First-principles data

Task: estimate the r2SCAN meta-GGA result for InSc6N7 in Immm, No. 71.
Answer: theoretical band gap 0.79 eV

Q: What does LAK give for rock salt ScN in Fm-3m, No. 225?
A: The theoretical band gap is 0.59 eV.
Measurements on ScN (Fm-3m) find a band gap of 0.9 eV.

Task: estimate the DFT (PBE) result for CoIr in R-3m, No. 166 (biaxial ε∥ = -1.6%, (11-20) plane).
Answer: theoretical band gap 0.00 eV

Q: What does DFT (PBE) give for MoW3Se4Te4 in P3m1, No. 156 (biaxial ε∥ = -2%, (0001) plane)?
A: The theoretical band gap is 0.37 eV.

Task: estimate the DFT-LDA result for TaYO4 in I-4m2, No. 119 (biaxial ε∥ = +2.4%, (001) plane).
Answer: theoretical band gap 2.33 eV
Experiment gives unstrained TaYO4 (phase not stated) an optical gap of 5.0 eV (luminescence excitation spectrum).

Q: What does DFT (PBEsol) give for GeSiO4 in P21212 (+1.2% biaxial strain in the (100) plane)?
A: The theoretical band gap is 3.00 eV.

Task: estimate the DFT (PBEsol) result for LaKC2O6 in Cm, No. 8 (biaxial ε∥ = +3%, (001) plane).
Answer: theoretical band gap 4.02 eV

Q: What does HSE06@PBE give for PtSn3Se8 in C2/m, No. 12 (biaxial ε∥ = -1%, (001) plane)?
A: The theoretical band gap is 0.81 eV.